Simulation summary

crystal  space group  theory  formation energy [eV/atom]
double perovskite Sr2ScSbO6  #14  r2SCAN+rVV10  -3.0